{"compound": "subsurface interstitial F under the Ni-terminated δ-Ni2Si(100) surface", "system": "axes b < a < c, 1.9 F atoms/nm², most stable site 2.15 to 4.3 Å deep", "method": "rev-vdW-DF2", "remark": "this method missed its lab check on pure metals; metastable, as a structure with a displaced host atom lies lower", "energy relative to F on the surface [eV]": 4.15}
{"compound": "interstitial F in the subsurface region of the Ru/Si-terminated CsCl-type RuSi(110) surface", "system": "the most weakly bound atom of an adsorbed layer of 5.5 F atoms/nm² (4 per cell), with the others left on the surface, most stable site 2.15 to 4.3 Å deep", "method": "BEEF-vdW on rescaled rev-vdW-DF2 geometries", "remark": "the same calculation in rev-vdW-DF2 missed its lab check on pure metals; a host atom moved far off its site; metastable, as a structure with a displaced host atom lies lower; reference state: metastable, as a structure with another adatom moved lies lower", "energy relative to F on the surface [eV]": 4.60}